Simulation summary

At the r²SCAN+rVV10 level, a C atom (in C10H26MoN3O; bonded to 3 H and C; one of 6 alike) of the adsorbed product of the step O-Mo(NtBu)2(NMe2)* + H2O → O-Mo(NtBu)(NHtBu)(NMe2)(OH)* (earlier: Mo(NtBu)2(NMe2)2 binds at O-H and loses NMe2 as HNMe2) on α-cristobalite SiO$_2$(101) surface with 4.9 single silanol groups per nm² (coverage 0.61 per nm²) (remark: the product may have lower forms) shows a r(C-H) of 1.09 Å, a C-C bond distance of 1.52 Å and a z coordinate relative to the highest non-hydrogen atom of the slab without adsorbate of 4.9 Å.